compound & case & method & remark & thermodynamically stable charge state for all Fermi levels in the Si₀.₅Ge₀.₅ gap [e] \\
\hline
regular Si-Si bond adjacent to the SiO₂-on-relaxed-Si₀.₅Ge₀.₅(001) interface & 0.5 Å into the Si0.5Ge0.5 from interface 1, at a site bonded to 1 Ge + 1 O + 2 Si & HSE & one site in one model; shallow levels aren't counted & 0.00 \\